compound, space group, case, method, remark, result
aqueous [Ag(C3H4N2)(OH)], -, "linear, singlet, ligand bound by 1 ring N, protonated at ring N; ligand, in any protonation state: imidazole", B3LYP-D4/C-PCM with no outer waters, -, r(Ag–N_ring) 2.095 Å; Ag–OOH distance 2.071 Å
amorphous HfO2 with 6.7 OH per 100 Å² of surface, -, "tricarbonyl(trimethylenemethane)ruthenium adsorbed on a full inhibitor layer of butanethiol (bound by BuSH + OH* → C4H9S* + H2O; 3.3 per nm²), surface cell area 1.19 nm², p = 10 Pa", transition-state theory on rev-vdW-DF2//r²SCAN+rVV10, not checked against measurements; one patch of a glass that a learned potential made; with estimated vibrations, "common logarithm of the fraction of sites occupied by the intact molecule at equilibrium at 250 °C, disregarding reactions -9.2"
Ru, "P6_3/mmc, no. 194", "randomly located carbon interstitial defects (C_i), c = 12.0/100 per lattice site, no phonons, direction-averaged", LDA + Kubo-Greenwood on PBEsol geometries, not checked against measurements, residual (zero-temperature) resistivity 40.2 uOhm cm; specific residual resistivity of the defects ρ0/c 3.4 μΩ cm per % of sites
amorphous InGaZnO4 quenched at 270 K/ps, -, "O atom (neighbours Zn at 1.93 Å (which has 4 O), Zn at 2.09 Å (4 O), In at 2.18 Å (4 O), In at 2.23 Å (6 O); 3.15 Å from the defect) at an O vacancy (charge 0; the missing O was bonded to 2 In and 1 Ga; nearest metals In at 1.7 Å, In at 1.8 Å, Ga at 2.4 Å, Ga at 3.5 Å and In at 3.7 Å)", LAK ΔSCF on r²SCAN geometries, not checked against measurements; a learned potential made the glass; includes a lasting rearrangement of the glass, "EB(O 1s) − ⟨EB(O 1s, defect-free film)⟩ -0.19 eV"
RhSi, "P2_13, no. 198", "suspended (111)-oriented film, 0.54 nm in thickness,, [10-1] transport at 300 K, 8 atomic planes, top and bottom surfaces differ, upper one terminated by Rh and cut 0.81 Å above the nearest underlying Si plane", PBEsol on rescaled r²SCAN geometries, not checked against measurements, "conductance per unit width in the ballistic limit 2.69 G₀/nm; area-specific ballistic conductance G_bal/A 0.386 ×10¹⁵ S/m²; ballistic conductance per unit area relative to bulk 3.84; bulk-normalized conductivity (CRTA, same τ as bulk) 2.43"
CH3OH on Si-terminated Mo3Si(110), -, -, rev-vdW-DF2, -, "adsorption zero-point energy difference, adsorbed minus free state 0.06 eV; net Bader charge of the adsorbate 0.00 e; Δφ on adsorption at 1.35 nm² per adsorbate -0.51 eV; upper end of the adsorbate's harmonic vibrational spectrum 3562 cm-1"
"Hf0.5Zr0.5O2:(Sc,F) in the polar Pca2₁ phase, 6.25% cation-site Sc and 3.12% anion-site F", -, "zero stress, one Hf15Zr15Sc2O62F2 SQS supercell, coherent switching path through the t-phase", DFT-PBEsol, the same calculation in r2SCAN+rVV10 missed its lab check; real films switch at far lower fields, "intrinsic coercive field for forward switching, from the steepest slope of the energy path 14.4 MV/cm; ideal coercive field from the steepest point of the switching energy profile, backward 13.3 MV/cm"
bare Cu(111), -, "reaction [C5H7O2]* + Hf(NEtMe)4 → NEtMe* + [C5H7O2]Hf(NEtMe)3* (Hf(NEtMe)4 = tetrakis(ethylmethylamido)hafnium) at a full inhibitor layer of acetylacetone (enol) (bound by Hacac → C5H7O2* + ½ H2; 2.7 per nm²), less one molecule per cell,, 1.48 nm² cell, gas at 10 Pa", transition-state theory on r²SCAN+rVV10, "not checked against measurements; from a constrained structure, not a true saddle; with estimated vibrations", "activation energy of the reaction from the adsorbed state, from the local Arrhenius slope at 250 °C 0.02 eV; base-10 logarithm of the Arrhenius A factor for reaction from the adsorbed precursor state in s⁻¹ at 250 °C 12.4; log10 of the forward rate constant from the adsorbed state (s⁻¹) at 250 °C 12.2; log10(forward TOF / s⁻¹) at 250 °C, without the back reaction 4.1"